Calculated properties

| Crystal | Space group | Functional | Result |
|---|---|---|---|
| Ir3Ge7 | Im-3m | r²SCAN | mean Bader atomic volume of iridium 19.5 Å³; mean Bader atomic volume of germanium 15.2 Å³ |
| MgSb$_2$Te$_4$ | No. 166 | r2SCAN+rVV10 | mean Bader atomic volume of magnesium 6.9 Å³; mean Bader atomic volume of antimony 25.5 Å³; mean Bader atomic volume of tellurium 40.1 Å³ |
| Ca$_2$PdSb | No. 11 | r2SCAN+rVV10 | mean Bader atomic volume of calcium 15.3 Å³; mean Bader atomic volume of palladium 34.0 Å³; mean Bader atomic volume of antimony 40.9 Å³ |
| Hf$_2$Co$_{12}$Si$_7$ | No. 174 | r²SCAN | mean Bader atomic volume of hafnium 12.9 Å³; mean Bader atomic volume of cobalt 11.9 Å³; mean Bader atomic volume of silicon 11.3 Å³ |
| MgNi$_3$Sn$_3$ | No. 148 | r²SCAN | mean Bader atomic volume of magnesium 5.9 Å³; mean Bader atomic volume of nickel 17.0 Å³; mean Bader atomic volume of tin 22.9 Å³ |
| BaCrTe$_3$ | No. 57 | r2SCAN+rVV10 | mean Bader atomic volume of barium 27.5 Å³; mean Bader atomic volume of chromium 12.7 Å³; mean Bader atomic volume of tellurium 37.7 Å³ |
| MgHfRuPt | No. 216 | r²SCAN | mean Bader atomic volume of magnesium 5.1 Å³; mean Bader atomic volume of hafnium 12.5 Å³; mean Bader atomic volume of ruthenium 21.7 Å³; mean Bader atomic volume of platinum 25.4 Å³ |
| LiMg2AlS4 | Pmn21 | r²SCAN | mean Bader atomic volume of lithium 3.7 Å³; mean Bader atomic volume of magnesium 6.3 Å³; mean Bader atomic volume of aluminum 5.2 Å³; mean Bader atomic volume of sulfur 37.3 Å³ |
| Pt$_2$ZrIn | No. 194 | r²SCAN | mean Bader atomic volume of platinum 22.2 Å³; mean Bader atomic volume of zirconium 13.9 Å³; mean Bader atomic volume of indium 16.6 Å³ |
| La2Pd3CuGe4 | P-4m2 | r²SCAN | mean Bader atomic volume of lanthanum 21.6 Å³; mean Bader atomic volume of palladium 20.2 Å³; mean Bader atomic volume of copper 15.2 Å³; mean Bader atomic volume of germanium 18.3 Å³ |
| La$_5$RhIn$_2$ | No. 55 | r²SCAN | mean Bader atomic volume of lanthanum 27.9 Å³; mean Bader atomic volume of rhodium 34.9 Å³; mean Bader atomic volume of indium 41.7 Å³ |
| WCo | No. 194 | r²SCAN | mean Bader atomic volume of tungsten 14.9 Å³; mean Bader atomic volume of cobalt 10.9 Å³ |
| La2Au3ZnIn4 | P-4m2 | r²SCAN | mean Bader atomic volume of lanthanum 24.5 Å³; mean Bader atomic volume of gold 27.9 Å³; mean Bader atomic volume of zinc 18.8 Å³; mean Bader atomic volume of indium 21.8 Å³ |
| Ca$_3$C$_3$I$_2$ | No. 63 | r²SCAN | mean Bader atomic volume of calcium 14.2 Å³; mean Bader atomic volume of carbon 18.4 Å³; mean Bader atomic volume of iodine 40.6 Å³ |
| Y$_4$GaTe$_3$ | No. 65 | r2SCAN+rVV10 | mean Bader atomic volume of yttrium 17.2 Å³; mean Bader atomic volume of gallium 36.3 Å³; mean Bader atomic volume of tellurium 40.8 Å³ |
| YPtGa | Pnma | r²SCAN | mean Bader atomic volume of yttrium 14.9 Å³; mean Bader atomic volume of platinum 27.2 Å³; mean Bader atomic volume of gallium 16.2 Å³ |
| Zr$_2$Fe$_3$Al | No. 166 | r²SCAN | mean Bader atomic volume of zirconium 15.1 Å³; mean Bader atomic volume of iron 16.8 Å³; mean Bader atomic volume of aluminum 11.4 Å³ |
| WRh$_6$Pt | No. 12 | r²SCAN | mean Bader atomic volume of tungsten 12.8 Å³; mean Bader atomic volume of rhodium 14.0 Å³; mean Bader atomic volume of platinum 16.2 Å³ |
| FeNi$_4$Pt$_7$ | No. 2 | r²SCAN | mean Bader atomic volume of iron 9.5 Å³; mean Bader atomic volume of nickel 10.3 Å³; mean Bader atomic volume of platinum 16.3 Å³ |
| Ti6N5 | C2/m | r²SCAN | mean Bader atomic volume of titanium 9.4 Å³; mean Bader atomic volume of nitrogen 11.4 Å³ |
| C$_{16}$H$_{15}$F$_3$N$_2$S | No. 2 | r2SCAN+rVV10 | mean Bader atomic volume of carbon 10.0 Å³; mean Bader atomic volume of hydrogen 6.1 Å³; mean Bader atomic volume of nitrogen 13.0 Å³; mean Bader atomic volume of sulfur 30.6 Å³; mean Bader atomic volume of fluorine 15.4 Å³ |
| SrMg4Au5 | P4/mmm | r²SCAN | mean Bader atomic volume of strontium 18.2 Å³; mean Bader atomic volume of magnesium 5.8 Å³; mean Bader atomic volume of gold 30.2 Å³ |
| ZnSnF$_4$ | No. 15 | r²SCAN | mean Bader atomic volume of zinc 8.9 Å³; mean Bader atomic volume of tin 19.9 Å³; mean Bader atomic volume of fluorine 13.9 Å³ |
| La$_2$EuRhPt$_2$Pb$_3$ | No. 38 | r²SCAN | mean Bader atomic volume of lanthanum 21.6 Å³; mean Bader atomic volume of europium 19.7 Å³; mean Bader atomic volume of rhodium 21.4 Å³; mean Bader atomic volume of platinum 28.2 Å³; mean Bader atomic volume of lead 26.4 Å³ |
| MnSbO$_4$ | No. 65 | r2SCAN+U | mean Bader atomic volume of manganese 8.1 Å³; mean Bader atomic volume of antimony 8.9 Å³; mean Bader atomic volume of oxygen 12.8 Å³ |
| BaNbRuAs$_2$ | No. 119 | r²SCAN | mean Bader atomic volume of barium 26.3 Å³; mean Bader atomic volume of niobium 15.0 Å³; mean Bader atomic volume of ruthenium 20.4 Å³; mean Bader atomic volume of arsenic 25.5 Å³ |
| Rb$_3$CoO$_3$ | No. 176 | r2SCAN+U | mean Bader atomic volume of rubidium 26.9 Å³; mean Bader atomic volume of cobalt 14.6 Å³; mean Bader atomic volume of oxygen 19.1 Å³ |
| NaAs | No. 14 | r²SCAN | mean Bader atomic volume of sodium 10.2 Å³; mean Bader atomic volume of arsenic 36.6 Å³ |
| Tl$_3$Se$_2$S | No. 71 | r2SCAN+rVV10 | mean Bader atomic volume of thallium 24.2 Å³; mean Bader atomic volume of selenium 28.4 Å³; mean Bader atomic volume of sulfur 25.8 Å³ |
| SrLa$_2$Mn$_2$O$_7$ | No. 107 | r2SCAN+U | mean Bader atomic volume of strontium 16.2 Å³; mean Bader atomic volume of lanthanum 18.0 Å³; mean Bader atomic volume of manganese 7.3 Å³; mean Bader atomic volume of oxygen 12.6 Å³ |
| ZnCrSF$_5$ | No. 1 | r2SCAN+U | mean Bader atomic volume of zinc 11.3 Å³; mean Bader atomic volume of chromium 7.5 Å³; mean Bader atomic volume of sulfur 23.7 Å³; mean Bader atomic volume of fluorine 14.4 Å³ |
| CaLa$_2$YSe$_4$ | No. 10 | r2SCAN+rVV10 | mean Bader atomic volume of calcium 13.5 Å³; mean Bader atomic volume of lanthanum 23.7 Å³; mean Bader atomic volume of yttrium 16.2 Å³; mean Bader atomic volume of selenium 33.2 Å³ |